Calculated properties

Within SevenNet-l3i5 (machine-learned potential), neutral antisite gallium on the chromium sublattice (Ga_{Cr}) (site 1 of 2) in Cr₄AuGaC₂ (P-6m2, No. 187) (pure-element reservoirs, 32-atom supercell) is found to have an E_f of 1.6 eV.
ordered Mg₀.₅Cd₀.₅S₀.₅Te₀.₅ (P4/mmm, No. 123) was studied in DFT-HSE06, where its volume equals 23 Å^3/atom.
Selenium on the nitrogen site (Se_{N}) (site 3 of 4) in Hf₅Zr₂C₃N₄ (Cm, No. 8) (substitution level 1/12) was studied in DFT-r2SCAN, where its lattice parameter a equals 5.677 Å, its lattice constant b equals 3.278 Å, its c lattice constant equals 18.92 Å, its mean dopant-site bond length (CN = 6) equals 2.585 Å and its change in average atomic volume equals 3.150 %.
A free-standing 2D crystal of magnesium wolframate (C2/c, No. 15) (2-layer) was studied in rev-vdW-DF2, where its ionization potential equals 8.6 eV.
Zr₂Co (I4/mcm, No. 140) was studied in r2SCAN-L, where its density of states within about 0.4 eV of the Fermi energy equals 1.122 states/eV per atom.
Within DFT-r2SCAN, RbNa4I5 (C2/m) is found to have a ΔEf of -1.6 eV/atom.
Within DFT-PBEsol, cobalt on the nickel site (Co_{Ni}) in MgNi₂ (Fd-3m, No. 227) (substitution level 1/16) is found to have a density of states within about 0.4 eV of the Fermi energy of 0.915 states/eV per atom, a spin polarisation of the electronic states near the Fermi level of -7.40 % and a largest atomic spin magnetic moment of 1.097 μ_B.
A (10-11) slab of CoPd (R-3m, No. 166) (9.1-Å-thick slab) was studied in DFT-PBEsol, where its magnetic moment per atom equals 1.1 μB/atom.
Within DFT-PBEsol, a (1 1 0) slab of Ag₂PbBr₄ (C2/m, No. 12) (4.2-Å-thick slab) is found to have a calculated lowest direct bandgap of 1.608 eV.
Within DFT-r2SCAN, Au4In (C2/m) is found to have a lattice parameter a of 9.362 Å, a lattice constant b of 4.151 Å and a c lattice constant of 6.620 Å.
Cadmium on the gold site (Cd_{Au}) in Au₃NbTe₄ (P-43m, No. 215) (substitution level 1/12) was studied in PBEsol+SOC (remark: doubtful), where its total spin magnetic moment of the cell equals 0.495 μ_B, its largest atomic spin magnetic moment equals 0.174 μ_B and its highest atom-resolved orbital moment mL in absolute value equals 0.003 μ_B.
Cadmium on the zinc site (Cd_{Zn}) in ZnInPS (R3m, No. 160) (substitution level 1/7) was studied in r2SCAN50, where its calculated largest Eg near the Fermi energy equals 3.965 eV and its calculated E_LUMO − E_HOMO equals 3.965 eV.
MoCu5 (P2/m) was studied in optPBE-vdW, where its reflectance R at λ = 589 nm equals 52.09 %, its real part of the complex refractive index at 589 nm equals 3.584, its imaginary part of the refractive index at 589 nm equals 2.986, its real part of the complex refractive index at 193 nm equals 1.456 and its imaginary part of the refractive index at 193 nm equals 1.926.
Within PET-MAD-S 1.6 (machine-learned potential), a (1 1 0) slab of W₅As₄ (I4/m, No. 87) (6.8-Å-thick slab) is found to have a surface energy σ of 1.3 J/m2.
Copper on the tungsten site (Cu_{W}) (next to 8 W) in FeW₃ (Fm-3m, No. 225) (substitution level 1/24) was studied in DFT-r2SCAN, where its lattice parameter a equals 6.192 Å, its mean dopant-site bond length (CN = 8) equals 2.657 Å and its change in average atomic volume equals -1.174 %.
A (1 0 0) slab of Cs₂IrCl₄Br₂ (I4/mmm, No. 139) (11.1-Å-thick slab) was studied in HSE12, where its magnetic moment per atom equals 0.1 μB/atom.